Calculated properties

## film of osmium(10-10) on tin telluride (100)
r2SCAN+rVV10 results
shortest distance across: 2.61 Å
interface dipole: 0.91 eV

## film of tungsten disilicide (101) on silicon triboride (010)
r2SCAN+rVV10 results
shortest distance across: 2.08 Å
interface dipole: -0.77 eV

## Pm-3m YZn(100) on P-4m2 HgCdTe2(100) [zincblende (110)]
r2SCAN+rVV10 results
shortest distance across: 2.91 Å
interface dipole: -1.15 eV

## P4132 Mo3Al2C(100) on Fm-3m SnTe(100)
r2SCAN+rVV10 results
shortest distance across: 2.54 Å
interface dipole: -0.03 eV